Simulation summary

Formula; System; Theory; Remark; Result
Pd_2 cluster on hydroxylated α-Al2O3(0001) with 15.3 bridging OH groups per nm²; lowest-lying isomer found, unreacted with the support; HSE06+D3(BJ)//r2SCAN+rVV10; the same calculation in r2SCAN+rVV10 missed its lab check; mean adsorption energy per atom relative to free atoms (positive = exothermic) 1.12 eV
C dopant at the coincidence-site-lattice interface between Cu(111) and two stacked graphene sheets; one solute atom per 0.66 nm², matched at 12:13 surface cells, rotated by 16.1°, graphene strained by -1.5% and -1.5%; r2SCAN+rVV10; "not checked against measurements; an idealized interface, with no sites tried inside the graphene; may not be fully relaxed"; free-surface segregation energy (interstitial, bulk Cu reference, solute on the Cu fracture face, negative = binding) -0.28 eV